Relaxed structures from a DFT study of a vacancy of B next to interstitial H in BAs (F-43m)

They can include metastable forms, forms that only their symmetry keeps from distorting, and reference structures, such as a clean host or a free molecule. Many lattices were held, and may come from another functional. Learned potentials proposed many of the starting structures, and made any amorphous part.

A supercell with the defect (32 As, 31 B and 1 H atoms, charge -2), relaxed in r2SCAN:
64
Lattice="0 9.569 0 -9.569 0 0 0 0 9.569" pbc="T T T"
B -4.786 0.005 0.015
B -0.008 0.005 0.009
B -2.396 2.408 0.031
B -4.79 4.793 0.008
B -7.198 7.176 0.057
As -8.387 1.208 1.207
As -3.593 1.204 1.194
As -5.995 3.604 1.209
As -1.177 3.631 1.177
As -8.418 5.933 1.183
As -3.586 5.994 1.197
As -5.99 8.382 1.202
As -1.2 8.362 1.2
B -7.185 0.009 2.402
B -2.391 0.009 2.392
B -4.785 2.405 2.394
B -0.031 2.408 2.396
B -7.176 4.829 2.407
B -2.387 4.789 2.388
B -9.537 7.18 2.393
B -4.792 7.184 2.399
As -5.988 1.21 3.596
As -1.193 1.204 3.594
As -8.379 3.602 3.587
As -3.59 3.607 3.59
As -5.985 5.981 3.607
As -1.197 5.994 3.587
As -8.39 8.378 3.601
As -3.593 8.38 3.593
B -4.793 0.008 4.793
B -0.014 0.004 4.787
B -7.19 2.405 4.794
B -2.393 2.405 4.785
B -4.791 4.795 4.792
B -0.008 4.793 4.79
B -7.19 7.179 4.799
B -2.398 7.184 4.792
As -8.389 1.185 5.977
As -3.596 1.209 5.989
As -5.993 3.603 5.994
As -1.209 3.604 5.995
As -8.402 5.993 6.006
As -3.606 5.98 5.985
As -5.996 8.375 5.996
As -1.201 8.382 5.99
B -2.402 0.009 7.186
B -9.566 2.378 7.161
B -4.793 2.405 7.19
B -7.198 4.794 7.198
B -2.406 4.829 7.177
B -4.798 7.179 7.19
B -0.057 7.176 7.2
B -7.194 9.567 7.195
As -5.976 1.185 8.389
As -1.206 1.207 8.388
As -8.355 3.531 8.356
As -3.587 3.602 8.38
As -1.183 5.933 8.419
As -6.005 5.993 8.403
As -8.394 8.357 8.395
As -3.6 8.379 8.391
H -9.455 3.951 9.456
B -2.393 7.181 9.539
B -7.161 2.378 9.567

A supercell with the defect (32 As, 31 B and 1 H atoms, charge -2), relaxed in PBEsol:
64
Lattice="0 9.569 0 -9.569 0 0 0 0 9.569" pbc="T T T"
B -2.409 2.375 0
B -4.787 4.785 0
B -7.186 7.167 0.03
B 0 9.566 0
H -0.342 4.393 0.377
As -8.368 1.203 1.184
As -3.6 1.184 1.189
As -5.996 3.594 1.191
As -8.418 5.936 1.151
As -3.581 5.987 1.183
As -5.982 8.371 1.184
As -1.191 8.357 1.191
As -1.262 3.52 1.264
B -4.788 2.399 2.386
B -0.001 2.373 2.412
B -7.179 4.82 2.386
B -2.408 4.785 2.409
B -9.533 7.175 2.385
B -4.786 7.173 2.388
B -7.18 9.567 2.388
B -2.386 9.565 2.386
As -5.984 1.199 3.586
As -1.19 1.183 3.602
As -8.368 3.601 3.581
As -3.6 3.595 3.6
As -5.98 5.972 3.589
As -1.183 5.986 3.581
As -8.381 8.374 3.589
As -3.586 8.369 3.586
B -4.785 -0.001 4.785
B -7.18 2.396 4.786
B -2.386 2.399 4.789
B -4.787 4.79 4.787
B 0 4.785 4.787
B -7.182 7.172 4.786
B -2.388 7.174 4.786
B -9.563 9.565 4.788
As -8.381 1.195 5.98
As -3.586 1.199 5.985
As -5.982 3.6 5.982
As -1.191 3.594 5.996
As -8.377 5.977 5.996
As -3.589 5.972 5.98
As -5.985 8.369 5.985
As -1.184 8.37 5.983
B -9.533 2.399 7.179
B -4.787 2.397 7.18
B -7.186 4.755 7.186
B -2.386 4.821 7.179
B -4.786 7.172 7.182
B -0.031 7.167 7.187
B -7.182 9.568 7.182
B -2.388 9.567 7.18
As -5.98 1.195 8.381
As -1.183 1.204 8.367
As -8.417 3.633 8.417
As -3.581 3.602 8.367
As -1.151 5.934 8.42
As -5.996 5.977 8.377
As -8.377 8.357 8.377
As -3.589 8.374 8.381
B -7.179 2.399 9.534
B -2.386 7.175 9.533
B -4.787 9.566 9.563

A supercell with the defect (32 As, 31 B and 1 H atoms, charge -2), relaxed in RPBE:
64
Lattice="0 9.569 0 -9.569 0 0 0 0 9.569" pbc="T T T"
B -4.787 4.785 0
B -7.187 7.167 0.03
B 0.001 9.566 0
H -0.356 4.379 0.391
As -8.423 5.931 1.144
As -8.367 1.204 1.183
As -3.601 1.183 1.19
As -5.996 3.594 1.19
As -3.58 5.987 1.182
As -5.983 8.37 1.185
As -1.19 8.357 1.19
As -1.267 3.515 1.269
B -4.788 2.399 2.386
B 0 2.372 2.413
B -7.18 4.822 2.383
B -2.409 4.787 2.41
B -9.532 7.174 2.383
B -4.786 7.174 2.388
B -7.179 9.568 2.388
B -2.386 9.565 2.386
As -5.984 1.199 3.586
As -1.19 1.182 3.603
As -8.367 3.602 3.581
As -3.601 3.595 3.601
As -5.981 5.973 3.588
As -1.182 5.987 3.58
As -8.38 8.373 3.588
As -3.585 8.369 3.585
B -4.785 0 4.785
B -7.179 2.397 4.786
B -2.386 2.399 4.789
B -4.788 4.791 4.788
B 0.001 4.785 4.787
B -7.181 7.172 4.785
B -2.388 7.174 4.786
B -9.563 9.565 4.789
As -8.38 1.196 5.981
As -3.585 1.199 5.985
As -5.983 3.6 5.983
As -1.191 3.595 5.996
As -8.376 5.978 5.996
As -3.588 5.973 5.98
As -5.985 8.369 5.985
As -1.185 8.37 5.984
B -7.181 -0.001 7.182
B -9.532 2.401 7.18
B -4.786 2.397 7.18
B -7.187 4.755 7.187
B -2.384 4.822 7.18
B -4.785 7.172 7.181
B -0.031 7.166 7.188
B -2.388 9.568 7.18
As -5.981 1.196 8.381
As -1.182 1.204 8.367
As -8.422 3.64 8.422
As -3.58 3.603 8.366
As -1.145 5.93 8.424
As -5.996 5.978 8.376
As -8.376 8.357 8.376
As -3.588 8.373 8.38
B -7.18 2.401 9.532
B -2.384 7.174 9.531
B -2.41 2.374 9.567
B -4.788 9.566 9.563
